DFT results

Task: estimate the transition-state theory on rev-vdW-DF2//r2SCAN+rVV10 result for the reaction O-[C3H9Si]* + MoO2Cl2 → O-MoOCl2(O[C3H9Si])* at a full inhibitor layer of (dimethylamino)trimethylsilane (bound by SiMe3(NMe2) + H* → SiC3H9* + C2H7N; 0.7 per nm²) on SiOCH, modeled as methylated amorphous SiO2 with 2.8 Si-CH3 and 1.4 OH per nm² (lateral cell area 1.45 nm², under 10 Pa of gas) (remark: not checked against measurements; one patch of a glass that a learned potential made; the product can fall back, so it assumes a further step that takes 1 s; the slab may have a lower form; with estimated vibrations).
Answer: lg(r_net / s⁻¹) per site, competing pathways excluded, T = 250 °C -13.0, lg(r_net / s⁻¹) per site, competing pathways excluded, T = 400 °C -11.6 and lg(r_net / s⁻¹) per site, competing pathways excluded, T = 550 °C -12.2

Q: What does transition-state theory on rev-vdW-DF2//r2SCAN+rVV10 give for the reaction Mo(CO)6 → Mo(CO)5* + CO at a full inhibitor layer of pivalic acid (bound by tBuCOOH + OH* → C5H9O2* + H2O; 3.6 per nm²) on amorphous Al2O3 with 7.2 OH per nm² (1.11 nm² cell, gas at 10 Pa) (remark: not checked against measurements; from a constrained structure, not a true saddle; one patch of a glass that a learned potential made; the final products' energy is unknown; the slab has a lower form; with estimated vibrations)?
A: The lg(r_net / s⁻¹) per site, competing pathways excluded, T = 150 °C is -71.2, the lg(r_net / s⁻¹) per site, competing pathways excluded, T = 250 °C is -57.6 and the lg(r_net / s⁻¹) per site, competing pathways excluded, T = 350 °C is -48.4.

Task: estimate the transition-state theory on optB88-vdW//r2SCAN+rVV10 result for the reaction Mo(CO)6 → Mo(CO)5* + CO* at a full inhibitor layer of methanesulfonic acid (bound by MeSO3H → CH3SO3* + ½ H2; 5.9 per nm²), less one molecule per cell, on clean Mo(110) (lateral cell area 1.54 nm², under 10 Pa of gas) (remark: not checked against measurements; a by-product's leaving isn't counted; an unconfirmed saddle; the product can fall back, so it assumes a further step that takes 1 s; the reference layer relaxed to a lower form; with estimated vibrations).
Answer: lg(r_net / s⁻¹) per site, competing pathways excluded, T = 150 °C -14.8, lg(r_net / s⁻¹) per site, competing pathways excluded, T = 250 °C -14.9 and lg(r_net / s⁻¹) per site, competing pathways excluded, T = 350 °C -14.9

Q: What does transition-state theory on rev-vdW-DF2//r2SCAN+rVV10 give for the reaction [C6H15O3Si]* + Ru(tmm)(CO)3 → [C6H15O3Si]Ru(tmm)(CO)2* + CO (Ru(tmm)(CO)3 = tricarbonyl(trimethylenemethane)ruthenium) at a full inhibitor layer of trimethoxy(propyl)silane (bound by Si(nPr)(OMe)3 → SiC6H15O3* + ½ H2; 1.9 per nm²) on clean Ru(0001) (lateral cell area 1.57 nm², under 10 Pa of gas) (remark: not checked against measurements; an unconfirmed saddle; the separated products may be too high; with estimated vibrations)?
A: The lg(r_net / s⁻¹) per site, competing pathways excluded, T = 150 °C is -18.8, the lg(r_net / s⁻¹) per site, competing pathways excluded, T = 250 °C is -15.5 and the lg(r_net / s⁻¹) per site, competing pathways excluded, T = 350 °C is -13.1.

Q: What does transition-state theory on r2SCAN+rVV10 give for the reaction Mo(cht)(CO)3 → C10H7MoO3* + H* (by C-H scission; Mo(cht)(CO)3 = tricarbonyl(cycloheptatriene)molybdenum) at a full inhibitor layer of 3-hexyne (bound by hexyne → C6H9* + ½ H2; 3.4 per nm²), less one molecule per cell, on clean W(110) (lateral cell area 1.48 nm², under 10 Pa of gas) (remark: not checked against measurements; from a constrained structure, not a true saddle; no path to this product was searched; other bonds change too; the top may be a constrained point on the way into the layer; with estimated vibrations)?
A: The lg(r_net / s⁻¹) per site, competing pathways excluded, T = 150 °C is -6.9, the lg(r_net / s⁻¹) per site, competing pathways excluded, T = 250 °C is -6.6 and the lg(r_net / s⁻¹) per site, competing pathways excluded, T = 350 °C is -6.2.

Q: What does transition-state theory on HSE06-D3(BJ)//r2SCAN+rVV10 give for the reaction O-[C3H9Si]* + MoCl5 → O-MoCl4* + [C3H9Si]Cl at a full inhibitor layer of (dimethylamino)trimethylsilane (bound by SiMe3(NMe2) + H* → SiC3H9* + C2H7N; 2.8 per nm²), less one molecule per cell, on native copper oxide modeled as Cu2O(100) with 5.6 bridging OH nm⁻² (lateral cell area 1.43 nm², under 10 Pa of gas) (remark: not checked against measurements; an unconfirmed saddle; its electronic state is in doubt; other bonds change too; with estimated vibrations)?
A: The lg(r_net / s⁻¹) per site, competing pathways excluded, T = 250 °C is -10.3, the lg(r_net / s⁻¹) per site, competing pathways excluded, T = 400 °C is -5.1 and the lg(r_net / s⁻¹) per site, competing pathways excluded, T = 550 °C is -1.9.

Task: estimate the transition-state theory on rev-vdW-DF2//r2SCAN+rVV10 result for the reaction MoCl5 → MoCl4* + Cl* at a full inhibitor layer of butylphosphonic acid (bound by BuPO3H2 → PC4H10O3* + ½ H2; 5.6 per nm²) on bare TiN(100) surface (lateral cell area 1.78 nm², under 10 Pa of gas) (remark: not checked against measurements; a surface atom is drawn up, over an unknown barrier; from a constrained structure, not a true saddle; the adsorbed precursor is ionized, so this holds only at about one per cell; the final products' energy is unknown; with estimated vibrations).
Answer: lg(r_net / s⁻¹) per site, competing pathways excluded, T = 250 °C -54.6, lg(r_net / s⁻¹) per site, competing pathways excluded, T = 400 °C -42.9 and lg(r_net / s⁻¹) per site, competing pathways excluded, T = 550 °C -35.5

Task: estimate the transition-state theory on HSE06-D3(BJ)//r2SCAN+rVV10 result for the reaction Ru(tmm)(CO)3 → Ru(tmm)(CO)2* + CO (Ru(tmm)(CO)3 = tricarbonyl(trimethylenemethane)ruthenium) at a full inhibitor layer of HCOOH (bound by HCOOH + NH2* → CHO2* + NH3; 4.3 per nm²) on a-Si3N4 slab terminated by NH2 (4.3 nm⁻²) and NH (4.3 nm⁻²) (lateral cell area 1.16 nm², under 10 Pa of gas) (remark: not checked against measurements; an unconfirmed saddle; its edge-sharing tetrahedra may be unusually reactive; one patch of a glass that a learned potential made; the slab has a lower form; with estimated vibrations).
Answer: lg(r_net / s⁻¹) per site, competing pathways excluded, T = 150 °C -14.0, lg(r_net / s⁻¹) per site, competing pathways excluded, T = 250 °C -11.4 and lg(r_net / s⁻¹) per site, competing pathways excluded, T = 350 °C -9.6

Q: What does transition-state theory on r2SCAN+rVV10 give for the reaction O-H* + Hf(NMe2)4 → O-Hf(NMe2)3* + HNMe2 (Hf(NMe2)4 = tetrakis(dimethylamido)hafnium) at a full inhibitor layer of acetylacetone (enol) (bound by Hacac + OH* → C5H7O2* + H2O; 3.0 per nm²) on hydroxylated m-ZrO2(-111) slab carrying 4.5 bridging OH per nm² (lateral cell area 1.33 nm², under 10 Pa of gas) (remark: not checked against measurements; a higher saddle may lie on the way; an unconfirmed saddle; the separated products may be too high; with estimated vibrations)?
A: The lg(r_net / s⁻¹) per site, competing pathways excluded, T = 150 °C is -33.1, the lg(r_net / s⁻¹) per site, competing pathways excluded, T = 250 °C is -28.2 and the lg(r_net / s⁻¹) per site, competing pathways excluded, T = 350 °C is -24.8.

Q: What does transition-state theory on optB88-vdW//r2SCAN+rVV10 give for the reaction F* + SiMe3(NMe2) → NMe2* + SiMe3F (SiMe3(NMe2) = (dimethylamino)trimethylsilane) on amorphous HfO2 with 6.7 F per nm² (1.19 nm² cell, gas at 10 Pa) (remark: r2SCAN+rVV10 missed its lab check on sticking probabilities; one patch of a glass that a learned potential made; the slab has a lower form)?
A: The lg(r_net / s⁻¹) per site, competing pathways excluded, T = 150 °C is -5.6, the lg(r_net / s⁻¹) per site, competing pathways excluded, T = 250 °C is -3.4, the lg(r_net / s⁻¹) per site, competing pathways excluded, T = 350 °C is -3.2 and the lg(r_net / s⁻¹) per site, competing pathways excluded, T = 450 °C is -3.0.

Q: What does transition-state theory on r2SCAN+rVV10 give for the reaction Ru(tmm)(CO)3 → C7H5O3Ru* + H* (by C-H scission; Ru(tmm)(CO)3 = tricarbonyl(trimethylenemethane)ruthenium) on clean Ir(111) (lateral cell area 1.02 nm², under 10 Pa of gas) (remark: this method missed its lab check on sticking probabilities; assumes that the H is carried off; the adsorbed molecule has a nearly broken bond; with estimated vibrations)?
A: The lg(r_net / s⁻¹) per site, competing pathways excluded, T = 150 °C is 4.2, the lg(r_net / s⁻¹) per site, competing pathways excluded, T = 250 °C is 4.2, the lg(r_net / s⁻¹) per site, competing pathways excluded, T = 350 °C is 4.1 and the lg(r_net / s⁻¹) per site, competing pathways excluded, T = 450 °C is 4.1.

Task: estimate the transition-state theory on HSE06-D3(BJ)//r2SCAN+rVV10 result for the reaction Ru(PhEt)(Et-chd) → Ru(PhEt)* + Et-chd (Ru(PhEt)(Et-chd) = (1-ethyl-1,4-cyclohexadiene)(ethylbenzene)ruthenium) on amorphous Ta2O5 with 4.7 OH per nm² (1.27 nm² cell, gas at 10 Pa) (remark: r2SCAN+rVV10 missed its lab check on sticking probabilities; a lower path may exist; a structure isn't fully relaxed; one patch of a glass that a learned potential made; the saddle may be that of another motion; the slab has a lower form; with estimated vibrations).
Answer: lg(r_net / s⁻¹) per site, competing pathways excluded, T = 150 °C -22.5, lg(r_net / s⁻¹) per site, competing pathways excluded, T = 250 °C -16.0, lg(r_net / s⁻¹) per site, competing pathways excluded, T = 350 °C -13.2 and lg(r_net / s⁻¹) per site, competing pathways excluded, T = 450 °C -11.8